DFT results

An F atom (bonded to C, and to Al of the surface) of intact adsorbed hexafluorobutadiene on clean α-Al2O3(0001) slab (adsorbed at a surface density of 0.73 × 10¹⁴ per cm²) was studied in r2SCAN ΔSCF on r2SCAN+rVV10 geometries (remark: not checked against measurements), where its F 1s XPS chemical shift with respect to the F atom of gas-phase C4F6 that is bound to C and lies 1.35 Å from its non-hydrogen neighbour equals -0.39 eV, its initial-state part of the F 1s shift (relative to F bonded to C in gaseous C4F6, 1.35 Å from its heavy neighbour) equals 1.02 eV and its final-state (screening) part of the F 1s shift (relative to F bonded to C in gaseous C4F6, 1.35 Å from its heavy neighbour) equals -1.41 eV.
the gas-phase dissociative ionization e⁻ + Ir(acac) → Ir + acac⁺ (rearranged) + 2 e⁻ (acac: acetylacetonato) was studied in r2SCAN-D4//ωB97X-D3(BJ) (remark: not checked against measurements; includes a large, rough spin-orbit shift), where its thermochemical onset at 0 K equals 11.86 eV.
Cu(111) with adsorbed SbCl3 and no other surface species or termination layer (associative (non-dissociative) adsorption at 1.14 nm⁻²) was studied in vdW-DF2 (remark: the same calculation in r2SCAN+rVV10 missed its lab check; at best metastable, as a reacted form is lower in r2SCAN+rVV10), where its electronic adsorption energy ΔE_ads, exothermic negative equals -0.49 eV.
a polar-face SiO2/4H-SiC structure with one C atom near the interface replaced by Si (depth 0.4 Å in 4H-SiC from interface 2, C-face (000-1) 4H-SiC/SiO2, 4-fold Si-coordinated site) was studied in r2SCAN (remark: one site in one model; one charge is only metastable; includes a wider rearrangement of the stack; not converged with the cell's size; the same calculation in HSE06 missed its lab check), where its 0/-2 CTL referenced to the 4H-SiC VBM equals 3.27 eV.
The etch reaction NiF2(s) + 2 Hacac(g) → Ni(acac)2(g) + 2 HF(g) of bulk solid NiF2 [P42/mnm] was studied in RPBE//r2SCAN+rVV10 (remark: only r2SCAN+rVV10 has a lab check's verdict; another spin state is close in energy), where its net reaction energy per atom removed equals 0.13 eV.
Within rev-vdW-DF2, CoO(CH2CHCH2)* → Co(CH2CHCH2)* + O* on Co(0001) (remark: this method puts whole depositions too far uphill) is found to have an energy of reaction with all species adsorbed separately of 0.21 eV.
An O atom (bonded to 2 In and 1 Ga; 2.54 Å from the defect) at interstitial H (charge -1; as a hydroxyl; nearest metals Ga at 2.5 Å, In at 2.6 Å, In at 2.7 Å, Ga at 2.8 Å and In at 3.1 Å) in In-Ga-Zn oxide (amorphous, 4:1:1 metal atomic ratio) was studied in r2SCAN (remark: such values missed their lab check; a learned potential made the glass; metals trap two of the electrons, and in HSE06 such forms are almost never as stable as charge +1; includes a lasting rearrangement of the glass), where its NQCC C_Q for ¹⁷O equals 5.49 MHz and its quadrupole asymmetry parameter η equals 0.28.
Within rev-vdW-DF2, the reaction CH2OH* → CHOH* + H* on Si-terminated Mo5Si3(110) (remark: not checked against measurements) is found to have an energy of reaction with all species adsorbed separately of 0.00 eV.
Within scalar-relativistic ωB97M-V, an isolated pair of neutral Si and Tc atoms (lowest electronic state found, relative to the separate atoms) (remark: not checked against measurements) is found to have an interaction energy at a separation of 0.2 Å of 10931.0 eV, an interaction energy at a separation of 0.25 Å of 6694.7 eV, an interaction energy at a separation of 0.3 Å of 4380.5 eV, an interaction energy at a separation of 0.35 Å of 3037.4 eV, an interaction energy at a separation of 0.4 Å of 2184.3 eV and an interaction energy at a separation of 0.45 Å of 1569.1 eV.
CH2NH2* → CH2NH* + H* on the Si-terminated C54-TiSi2(111) surface was studied in harmonic transition-state theory on rev-vdW-DF2 (remark: this method missed its lab check on barriers), where its log10 of the forward rate coefficient in s⁻¹ at 200 °C equals 4.1, its log10 of the forward rate coefficient in s⁻¹ at 300 °C equals 5.5, its log10 of the forward rate coefficient in s⁻¹ at 400 °C equals 6.6 and its log10 of the reverse rate constant in s⁻¹ at 300 °C, per site at unit coverages equals 2.1.
Within rev-vdW-DF2, the reaction Mo(N(CH3)2)4(g) + 2/3 Si3H8(g) → MoSi2(s) + 4 HN(CH3)2(g) + 2/3 H2(g) (remark: this method missed its lab check, putting depositions too far uphill) is found to have a ΔE_elec of reaction of -3.55 eV, a reaction free energy at 200 °C with each gas at 1 bar of -5.09 eV, a reaction free energy at 300 °C with each gas at 1 bar of -5.46 eV and a reaction free energy at 400 °C with each gas at 1 bar of -5.82 eV.
The reaction RuO4 → RuO3* + O* at a full inhibitor layer of (dimethylamino)trimethylsilane (bound by SiMe3(NMe2) → SiC5H14N* + ½ H2; 1.9 per nm²), less one molecule per cell, on clean (0001) surface of ruthenium (1.57 nm² periodic slab model) was studied in optB88-vdW//r2SCAN+rVV10 (remark: not checked against measurements; its electronic state is in doubt), where its energy change of reaction from isolated reactants to adsorbed products equals -5.04 eV.
Within r2SCAN-D4//ωB97X-D3(BJ), the gas-phase ion-pair formation e⁻ + SiCl2(SMe2) → SiCl2⁻ + Me2S⁺ + e⁻ (remark: not checked against measurements) is found to have a thermochemical onset at 0 K of 7.88 eV.
Within PBEsol ΔSCF on r2SCAN+rVV10 geometries, an O atom (in ClMoO2; bonded to Mo, and to Pd of the surface) of the adsorbed product of the step MoO2Cl2 → MoO2Cl* + Cl* on bare Pd(111) (coverage 0.95 per nm²) (remark: not checked against measurements; the product may have lower forms) is found to have an O 1s BE shift (after adding the work function of the surface without adsorbates, reference: O attached to Mo in MoO2Cl2 vapor) of -3.18 eV.
Within r2SCAN+rVV10 on rescaled rev-vdW-DF2 geometries, an adsorbed O atom on Mo3Si(110) with Si termination (O coverage 1.5 atoms/nm², lowest-energy site) (remark: the same calculation in rev-vdW-DF2 missed its lab check on pure metals) is found to have an E_ads(O) vs. H2O(g) − H2(g) (exothermic if < 0) of -0.64 eV.
Within HSE06 at r2SCAN's lattice, an yttrium–silicon defect pair (Y_Hf–Si_Hf) in monoclinic HfO2 [P2_1/c, monoclinic] (charge -1, C1 symmetry, local vibrational mode: the highest of 3, mainly a stretch of O-Si) (remark: its lab check passed, but had no case like this; the structure may be metastable in r2SCAN) is found to have an ω_harm of 939 cm-1.
the reaction AlH(Me-amd)* → Al(Me-amd)* + H* on Ir(111) (Me-amd: N,N'-dimethylacetamidinate) was studied in rev-vdW-DF2, where its Al-H separation at the saddle point for the dissociating bond equals 2.99 Å, its ν‡ (magnitude of the imaginary frequency, fixed slab) equals 254 cm-1, its q_ads(TS), net Bader charge equals 1.29 e and its ZPE correction to the forward barrier equals -0.08 eV.
A vacancy of O next to a vacancy of Si in alpha-quartz SiO2 [P3221] (net spin 0 μB at charge +2 and 1 μB at charge +1, in a metastable form at charge +2) was studied in HSE06 (remark: a lower electronic state was found; it has rearranged away from the named sites; one charge is never the lowest (negative U); an unsure charge correction; from an extrapolated curve; such values missed their lab check), where its Franck–Condon energy E_FC in final charge state +2, from the ground-state geometry of initial charge state +1 equals 4.18 eV.
Ir on Ga's site in CuAu-I ordered InGaAs2 [P-4m2] (net spin 1 μB at charge +1 and 2 μB at charge 0) was studied in HISS (remark: the spin is unsure; this method missed its lab check), where its E(+/0) - E_VBM equals 0.39 eV and its E_CBM - E(+/0) equals 0.56 eV.
Within PBE0-D3(BJ)/SMD//B3LYP-D4, the aqueous cleavage of the Si-O bond of Si((CH2)3NH2)(OH)2-OSiH3 (a cluster model of a low-k film or a silane's monolayer) by HF (microsolvated by 3 extra waters, 1 mol/L etchant, associative route) (remark: this method missed its lab check) is found to have a Gibbs free energy of the reactant complex relative to the separated reactants at 25 °C of -25.0 kJ mol⁻¹, a ΔG of TS1 for Si-F bond formation at 25 °C with respect to the separate reactants of 24.9 kJ mol⁻¹, a ΔG_IM relative to the sum of the isolated reactants (adduct intermediate, T = 25 °C) of 16.9 kJ mol⁻¹, a G_rel(TS2) at 25 °C (Si–O bond rupture, isolated reactants = 0) of 33.0 kJ mol⁻¹ and a free energy of the product complex with respect to the isolated reactants at 25 °C of -4.4 kJ mol⁻¹.
Within r2SCAN-D4//PBE0-D3(BJ), the gas-phase reaction [AlCl2(OAc)]2 → 2 AlCl2(OAc) (remark: not checked against measurements) is found to have a ΔH_diss(298 K) of 150.5 kJ mol⁻¹.
Within r2SCAN-D4//ωB97X-D3(BJ), the gas-phase dissociation GeH2 → GeH + H (remark: not checked against measurements) is found to have a BDE(0 K) of 2.85 eV.
A zinc substitutional on cobalt in CoSi2 [Fm-3m, cubic] was studied in LAK + defect scattering theory (remark: not checked against measurements), where its specific residual resistivity (dilute limit) equals 3.00 μΩ cm per at.%.
Within detailed balance with unit sticking on rev-vdW-DF2, the HCN/Rh(211) adsorption system (remark: this method missed its lab check on binding energies) is found to have a base-10 logarithm of the desorption rate constant in s⁻¹ at 200 °C of -6.2, a base-10 logarithm of the desorption rate constant in s⁻¹ at 300 °C of -2.2 and a base-10 logarithm of the desorption rate constant in s⁻¹ at 400 °C of 0.7.